Calculated properties

Q: What does HSE06 give for a neutral Nb interstitial in Nb6Mn3O11 (P-3m1) (40-atom cell) (remark: not the ground state; doubtful)?
A: The M_tot per cell is 29 μB and the maximum spin magnetic moment on a single atom is 4.559 μB.

Q: What does TASK give for the neutral Zn self-interstitial in trigonal Zn4SeTe3 (No. 156) (32-atom supercell)?
A: The M_tot per cell is 0.000 μB and the maximum spin magnetic moment on a single atom is 0.000 μB.